{"compound": "ordered Sn0.25Si0.25Ge0.5", "space_group": "#115", "system": "neutral Sn vacancy (VSn), 32 atoms per supercell, pure elements as reference", "method": "PBEsol", "remark": "doubtful", "formation energy [eV]": 1.7}
{"compound": "La2Y6Ag3Au", "space_group": "#107", "method": "SOGGA", "density of states within about 0.4 eV of the Fermi level [states/eV per atom]": 1.061, "energy of mixing from LaY3Ag2 and LaY3Au2 in the P4/mmm structure [meV/atom]": -1.963}
{"compound": "Pt4Pd4Bi(100) surface", "space_group": "#139", "system": "d_slab = 16.9 Å", "method": "r2SCAN+SOC", "remark": "doubtful: it includes the strain energy of another functional's geometry", "surface energy [J/m2]": 1.7}
{"compound": "Ca3Ga2P4", "space_group": "#15", "system": "Pb substituting for Ga (PbGa), doped with 12.5% lead", "method": "r2SCAN", "net spin moment of the cell [μB]": 1, "largest spin moment on one atom [μB]": 0.118}
{"compound": "KGeTe3", "space_group": "#2", "method": "HSE06", "computed widest gap near the Fermi level [eV]": 1.311, "computed gap between filled and empty levels [eV]": 1.311}
{"compound": "Ba2CuP2O8", "system": "slab cut parallel to the (001) plane, thickness ≈ 13 Å", "method": "HSE06", "remark": "not the ground state", "electron affinity [eV]": 3.0}
{"compound": "RbAgI2", "space_group": "#119", "method": "r2SCAN+SOC", "computed band gap [eV]": 2.5}
{"compound": "Ba2Mg6Ga3", "space_group": "#157", "system": "Sn substituting for Ga (SnGa), 1 out of 9", "method": "PBEsol", "density of states within about 0.4 eV of the Fermi level [states/eV per atom]": 0.653}
{"compound": "Sc6Cu5Zn", "space_group": "#65", "system": "W substituting for Sc (WSc) (next to 7 Cu, 6 Sc and 1 Zn), 1 out of 18", "method": "r2SCAN+SOC", "remark": "doubtful: it includes the strain energy of another functional's geometry", "substitution energy [eV]": 2.4}
{"compound": "RhPt2Ga2", "space_group": "#164", "method": "LDA", "density of states within about 0.2 eV of the Fermi level [states/eV per atom]": 0.220}
{"compound": "Y2Ga3ScN6", "space_group": "C2", "method": "PET-MAD-S 1.6 (machine-learned potential)", "volume [Å³/atom]": 12}
{"compound": "Mg3S2Te", "space_group": "#8", "method": "HSEsol", "computed band gap [eV]": 2.9}